At the SevenNet-l3i5 (machine-learned potential) level, ErAlH6 (R-3m) shows an E_f of -0.2 eV atom⁻¹.

At the PBEsol+D3(BJ) level, AgCu2BiSe4 (I-42m) (remark: doubtful: it includes the strain energy of another functional's geometry) shows an E_f of 0.0 eV atom⁻¹.

According to r2SCAN, Ge2Sn2S3Se (R-3m) has an E_f of -0.2 eV atom⁻¹.

According to r2SCAN, FeTe5 (Cmmm) (remark: doubtful) has an E_f of 0.1 eV atom⁻¹.

At the SCAN level, Ti5Al11 (P4mm) shows a near-Fermi-level density of states (DOS, window half-width ≈ 0.4 eV) of 0.438 states/eV per atom.

At the PBEsol0 level, ScGeNO2 (Imma) shows a calculated bandgap energy of 3.2 eV.

According to PET-OMAD-S (machine-learned potential), BaRu2SbP (I4mm) has a G_VRH of 40.18 GPa, a Hill Young's modulus E_H of 102.3 GPa, an elastic constant C11 of 159.9 GPa, an elastic constant C12 of 58.91 GPa, an elastic constant C13 of 57.45 GPa and an elastic constant C33 of 71.01 GPa.

According to MACE-MPA-0+D3(BJ) (machine-learned potential), BeCd3SeTe3 (Amm2) has a lowest optical phonon frequency at Γ (imaginary shown as negative) of 22.08 cm⁻¹.

According to r²SCAN0, ordered MgSe0.125Te0.875 (Pmm2) has a calculated bandgap energy of 4.0 eV.

At the HSE06 level, OsTlBr6 (R-3m) (+1.5% uniaxial strain along [11-20], other dimensions held) shows a net spin moment of 0.0 μB/atom.

At the r²SCAN+D3(BJ) level, C20H12Cl2N4O4 (Cc) shows an E_f of -0.2 eV atom⁻¹.

According to r2SCAN, ordered Cd0.125Hg0.125Zn0.75Te (Cm) (ε_[010] = +3%, uniaxial) has a volume of 31 Å³ per atom.

At the HSE06 level, MgIn4Sb4S (R3m) shows a calculated smallest direct gap of 0.429 eV.

According to PET-MAD-S 1.6 (machine-learned potential), CaRhCl6 (R-3) (+1.12% [0001]/[11-20] shear strain) has a strain energy of 0.190 meV per atom and a stress in shear of 0.212 GPa.

At the HSE06 level, Ir2Te (P6_3/mmc) shows a volume of 18 Å³ per atom.

According to HSE06, LaPd2SbAs (P4/nmm) has a volume of 21 Å³ per atom.

At the SevenNet-0 (machine-learned potential) level, Ba2RuZnO6 (Fm-3m) (remark: not the ground state) shows a bulk modulus B_0 of 119 GPa.

At the EAM (force field) level, NiAl3 (Pmmm) (-0.8% (001) biaxial strain) shows a volume of 14 Å³ per atom.

At the rVV10 level, C18H14O2S2 (P-1) (at 2 GPa) shows a lowest optical phonon frequency at Γ (imaginary shown as negative) of 65.11 cm⁻¹.

At the HSE06 level, CaZnBiSb (I4/mmm) (-1% (100) biaxial strain) shows a near-Fermi-level density of states (DOS, window half-width ≈ 0.2 eV) of 0.120 states/eV per atom, a strain energy of 1.241 meV per atom and a mean in-plane stress (negative in compression) of -0.702 GPa.

At the PBEsol level, Bi2WO6 (C2/m) (-4.5% uniaxial strain along [010]) shows a directionally averaged hole effective mass (harmonic mean) of 2.446 m_0, a strain energy of 26.64 meV per atom and a uniaxial stress (tension positive) of -12.18 GPa.

At the LDA level, TaPtS3Se (P3m1) shows a near-Fermi-level density of states (DOS, window half-width ≈ 0.2 eV) of 0.362 states/eV per atom.

At the r2SCAN level, Ti3Sn (Cmcm) shows a volume of 18 Å³ per atom.

According to HSE06+D3(BJ), FeCl4 (I-42m) has a calculated bandgap energy of 0.0 eV.